First-principles data

Formula	Space group	Case	Functional	Result
ordered Si<sub>0.5</sub>Ge<sub>0.5</sub>	Cm, #8	+2.4% uniaxial strain along [010]	PBEsol	first-shell Ge bond distance (max.) 2.461 angstrom; average lateral strain -0.507 %
ordered Sn<sub>0.25</sub>Ge<sub>0.625</sub>Si<sub>0.125</sub>	Pm, #6	+4.5% uniaxial strain along [100]	PBEsol	first-shell Ge bond distance (max.) 2.670 angstrom; average lateral strain -0.965 %
Ge2SiN4	Imma	-2% biaxial strain in the (001) plane	PBE	first-shell Ge bond distance (max.) 2.021 angstrom; perpendicular strain ε<sub>⊥</sub> along the (001) normal 1.619 %
ordered Ge<sub>0.75</sub>Si<sub>0.25</sub>O<sub>2</sub>	P2, #3	+0.5% biaxial strain in the (001) plane	r²SCAN	first-shell Ge bond distance (max.) 1.972 angstrom; perpendicular strain ε<sub>⊥</sub> along the (001) normal -0.320 %
Sn<sub>4</sub>Ge<sub>3</sub>	C2/m, #12	at 6 GPa	PBE	first-shell Ge bond distance (max.) 3.440 angstrom; volume change -9.924 %
HfY<sub>2</sub>GeO<sub>7</sub>	Cm, #8	at 7.5 GPa	r²SCAN	first-shell Ge bond distance (max.) 1.923 angstrom; volume change -5.234 %
Sn2Si3Ge5	Imm2	+1% biaxial strain in the (001) plane	PBE	first-shell Ge bond distance (max.) 2.688 angstrom; perpendicular strain ε<sub>⊥</sub> along the (001) normal -0.747 %
W5Ge3Si7	Fmm2	-	PBE	first-shell Ge bond distance (max.) 2.717 angstrom
CuCoGeSi	Pmc2<sub>1</sub>, #26	+1.2% uniaxial strain along [010]	PBEsol	first-shell Ge bond distance (max.) 2.720 angstrom; average lateral strain -0.347 %
Pt2PdNiGe4	Pm	at 4.5 GPa	PBE	first-shell Ge bond distance (max.) 2.890 angstrom; volume change -3.027 %
GeSi<sub>2</sub>N<sub>4</sub>	Pm, #6	-1.5% biaxial strain in the (001) plane	PBEsol	first-shell Ge bond distance (max.) 1.827 angstrom; perpendicular strain ε<sub>⊥</sub> along the (001) normal 1.175 %
SnSi3Ge4	Amm2	-1.2% uniaxial strain along [010]	PBEsol	first-shell Ge bond distance (max.) 2.570 angstrom; average lateral strain 0.271 %
Ge<sub>2</sub>N<sub>2</sub>O	Imm2, #44	+1.5% uniaxial strain along [010]	PBE	first-shell Ge bond distance (max.) 1.868 angstrom; average lateral strain -0.284 %
ZrGe<sub>3</sub>O<sub>8</sub>	C222, #21	+1% biaxial strain in the (001) plane	PBE	first-shell Ge bond distance (max.) 2.022 angstrom; perpendicular strain ε<sub>⊥</sub> along the (001) normal -1.019 %
ordered MoTiSi<sub>1.5</sub>Ge<sub>0.5</sub>	Pm, #6	+0.5% biaxial strain in the (001) plane	PBEsol	first-shell Ge bond distance (max.) 3.062 angstrom; perpendicular strain ε<sub>⊥</sub> along the (001) normal -0.496 %
Ge<sub>6</sub>STe<sub>5</sub>	P1, #1	+1% biaxial strain in the (001) plane	PBEsol	first-shell Ge bond distance (max.) 3.226 angstrom
Ni<sub>3</sub>PtGe<sub>2</sub>Si<sub>2</sub>	Pm, #6	+1% uniaxial strain along [010]	PBEsol	first-shell Ge bond distance (max.) 2.899 angstrom; average lateral strain -0.403 %
ordered Ge<sub>0.5</sub>Si<sub>0.5</sub>O<sub>2</sub>	C222<sub>1</sub>, #20	-1% uniaxial strain along [001]	PBEsol	first-shell Ge bond distance (max.) 1.761 angstrom; average lateral strain 0.088 %
MnP-type platinum monogermanide	-	-3.6% biaxial strain in the (001) plane	PBEsol	first-shell Ge bond distance (max.) 2.681 angstrom; perpendicular strain ε<sub>⊥</sub> along the (001) normal 4.326 %
GeSi<sub>2</sub>O<sub>6</sub>	C2, #5	+2.4% biaxial strain in the (001) plane	PBEsol	first-shell Ge bond distance (max.) 1.742 angstrom; perpendicular strain ε<sub>⊥</sub> along the (001) normal -0.769 %
PtNiGeSi	Pmn21	-1.6% uniaxial strain along [001]	PBEsol	first-shell Ge bond distance (max.) 2.834 angstrom; average lateral strain 0.547 %
Ge<sub>5</sub>Si	Imm2, #44	+0.5% biaxial strain in the (001) plane	PBEsol	first-shell Ge bond distance (max.) 2.467 angstrom; perpendicular strain ε<sub>⊥</sub> along the (001) normal -0.386 %
NiCoGeSi	P2<sub>1</sub>, #4	-1.5% biaxial strain in the (100) plane	PBE	first-shell Ge bond distance (max.) 2.907 angstrom; perpendicular strain ε<sub>⊥</sub> along the (100) normal 1.637 %
ordered Ge<sub>0.375</sub>Si<sub>0.625</sub>	Pm, #6	-2.4% uniaxial strain along [100]	PBE	first-shell Ge bond distance (max.) 2.483 angstrom; average lateral strain 0.461 %
Ge<sub>5</sub>Si<sub>7</sub>	Cm, #8	-0.5% biaxial strain in the (001) plane	PBEsol	first-shell Ge bond distance (max.) 2.454 angstrom
ordered GeS<sub>0.25</sub>Se<sub>0.75</sub>	P2<sub>1</sub>, #4	+1.2% uniaxial strain along [010]	rev-vdW-DF2	first-shell Ge bond distance (max.) 2.615 angstrom; average lateral strain -0.320 %
SnGe3S2Se2	Pm	-2.4% uniaxial strain along [010]	rev-vdW-DF2	first-shell Ge bond distance (max.) 2.664 angstrom; average lateral strain 1.140 %
ordered Ge<sub>0.1875</sub>Si<sub>0.8125</sub>	Pm, #6	-0.75% biaxial strain in the (001) plane	PBE	first-shell Ge bond distance (max.) 2.431 angstrom; perpendicular strain ε<sub>⊥</sub> along the (001) normal 0.313 %
HfSnGe4Si2O16	Cm	-3% biaxial strain in the (100) plane	r²SCAN	first-shell Ge bond distance (max.) 1.937 angstrom; perpendicular strain ε<sub>⊥</sub> along the (100) normal 2.326 %
LuGe<sub>2</sub>	Cmmm, #65	-2% biaxial strain in the (100) plane	r²SCAN	first-shell Ge bond distance (max.) 2.933 angstrom; perpendicular strain ε<sub>⊥</sub> along the (100) normal 1.211 %
ordered Sn<sub>0.5</sub>Ge<sub>0.25</sub>Si<sub>0.25</sub>	Pmm2, #25	+1.5% biaxial strain in the (100) plane	r²SCAN	first-shell Ge bond distance (max.) 2.673 angstrom; perpendicular strain ε<sub>⊥</sub> along the (100) normal -0.786 %
ordered Ta<sub>0.5</sub>Nb<sub>0.5</sub>HfGe<sub>2</sub>	Pmmm, #47	+1.2% biaxial strain in the (001) plane	PBEsol	first-shell Ge bond distance (max.) 3.118 angstrom; perpendicular strain ε<sub>⊥</sub> along the (001) normal -1.177 %